Computed values

the reaction Si2H6* → 2 SiH3* on Mo(110) precovered with 8.0 O per nm², 1.12 nm² cell | rev-vdW-DF2 (remark: not checked against measurements; the layer rearranges into a higher form than its reference, and a lower one may exist; an adsorbate has partly split; an adsorbed state may be short-lived; it may split as it lands) | reaction energy relative to isolated adsorbed species, without coadsorbate interactions -0.39 eV
dissociation of adsorbed CH3CH(CH2)OH into adsorbed CH3C(CH2)OH and H on Ru(0001) | r²SCAN+rVV10//rev-vdW-DF2 (remark: not checked against measurements) | reaction energy relative to isolated adsorbed species, without coadsorbate interactions -0.51 eV